orthorhombic TiSi3O8 (Immm, #71) by MACE-MPA-0+D3(BJ) (machine-learned potential) -> average volume per atom 8.5 Å3/atom
monoclinic Al2AsI (Cm, #8) by PBEsol+D3(BJ) -> electronic density of states near the Fermi level (within about 0.4 eV) 0.135 states/eV per atom
cubic K3Ba (Fm-3m, #225) by PET-MAD-S 1.6 (machine-learned potential) -> mixing energy relative to K and Ba in the Im-3m structure 108.8 meV per atom
InAs, (110) film, about 9 Å thick by LAK -> calculated direct band gap 1.354 eV
tetragonal YSi2TaO8 (I-4m2, #119) by HSE06@PBE -> calculated largest gap near E_F 5.400 eV, calculated E_gap (HOMO-LUMO) 5.400 eV
Mg2LaNi (Cmcm), (001) surface, 12.4 Å film by LDA -> electron work function 3.41 eV
cubic Mn3Ga (Fm-3m, #225), (1 1 0) surface, 4.0 Å film by GGA-PBEsol (remark: not the ground state; doubtful) -> electronic density of states near the Fermi level (within about 0.2 eV) 0.942 states/eV per atom, spin polarisation near the Fermi level 2.15 %, largest atomic spin magnetic moment 2.127 μ_B
LaGeSi (I-4m2) by r²SCAN (remark: doubtful: it includes the strain energy of another functional's geometry) -> heat of formation -0.71 eV/atom
orthorhombic Ga2AlNP2 (Imm2, #44), (1 0 0) surface, 3.6 Å film by HSE06@PBE -> calculated energy gap 1.97 eV
tetragonal ordered Cs0.5Rb0.5AgF3 (I422, #97) by r²SCAN -> crystal density 5.357 g/cm3, ⟨d_NN⟩ 2.323 Å, a-axis length 6.245 Å, lattice constant c 8.711 Å, average distance between Cs and its 12 nearest neighbours 3.109 Å, average distance between Rb and its 12 nearest neighbours 3.109 Å
trigonal ordered Ga0.5Al0.5As0.5Sb0.5 (P3m1, #156) by GGA-PBEsol -> a-axis length 4.175 Å, lattice constant c 6.882 Å, crystal density 4.688 g/cm3, ⟨d_NN⟩ 2.521 Å, minimum interatomic distance 2.473 Å
trigonal ordered Ga0.5Al0.5P (P3m1, #156) by GGA-PBEsol -> a-axis length 3.845 Å, lattice constant c 19.00 Å